First-principles data

Calculations on a rhodium dopant on a molybdenum site in 3R-MoS<sub>2</sub> with DD-RSH-CAM (remark: a charge may not be stable) yield a lowest charge state that is stable of -2 e.